DFT results

vaterite CaCO3 (C2/c) / DFT-r2SCAN / stiffness matrix element C11 87.0 GPa / stiffness matrix element C12 47.0 GPa / stiffness matrix element C13 60.8 GPa / stiffness matrix element C22 91.6 GPa / stiffness matrix element C23 64.6 GPa / stiffness matrix element C33 168 GPa
chinleite-(Nd) (NaNd(SO4)2·H2O) / DFT-r2SCAN (remark: 4f levels left out) / E_hull 0.0 meV/atom / theoretical density 3.46 g cm⁻³
Bi2 Hf6 Pd1 (P-62m) / DFT-r2SCAN / imaginary dielectric function ε_2 (interband only) at 0.5 eV 27 / imaginary dielectric function ε_2 (interband only) at 0.75 eV 28 / imaginary dielectric function ε_2 (interband only) at 1 eV 27 / imaginary dielectric function ε_2 (interband only) at 1.25 eV 30 / imaginary dielectric function ε_2 (interband only) at 1.5 eV 32 / imaginary dielectric function ε_2 (interband only) at 2 eV 20
Hg2 Rb1 (Imma) / DFT-r2SCAN / imaginary dielectric function ε_2 (interband only) at 0.5 eV 20 / imaginary dielectric function ε_2 (interband only) at 0.75 eV 16 / imaginary dielectric function ε_2 (interband only) at 1 eV 11 / imaginary dielectric function ε_2 (interband only) at 1.25 eV 3.7 / imaginary dielectric function ε_2 (interband only) at 1.5 eV 2.5 / imaginary dielectric function ε_2 (interband only) at 2 eV 3.3